Simulation summary

According to r²SCAN-D4//ωB97X-D3(BJ), the reactant complex of the gas-phase protolysis W(NH2)3F3 + NH3 → W(NH2)4F2 + HF (singlet) (remark: not checked against measurements) has an enthalpy at 298 K relative to the separated reactants of -26.6 kJ/mol.
At the ωB97M-V//ωB97X-D3(BJ) level, an intermediate of the gas-phase ligand exchange TaCp(CO)4 + AlH3 → TaH(CO)4 + AlH2Cp (singlet state, old and new bonds both present) (remark: not checked against measurements) shows an enthalpy at 298 K relative to the separated reactants of 39.6 kJ/mol.